Computed values

Within PBEsol ΔSCF on r2SCAN+rVV10 geometries, a C atom (bonded to 3 H and C; 1.6 Å above the adsorbate-free surface's top heavy atom) of intact adsorbed Hf(NEt2)4 on hydroxylated monoclinic HfO2(-111), with 2.3 terminal OH and 2.3 bridging OH per nm² (coverage 0.57 per nm²) (remark: not checked against measurements; at best metastable, as a reacted form is lower) is found to have a core-level C 1s binding-energy shift (relative to C bonded to 3 H and C in gaseous Hf(NEt2)4) of -0.28 eV.
A B-for-Si substitution next to the Cu interstitial in alpha-quartz O2Si (P3221, trigonal) (total magnetization (μB): 1 for q = -1, 0 for q = -2, metastable minimum for q = -1) was studied in DD-r2SCAN (remark: it has rearranged away from the named sites; one charge is never the lowest (negative U)), where its transition level above valence band (-1/-2) equals 6.78 eV and its transition level below conduction band (-1/-2) equals 3.80 eV.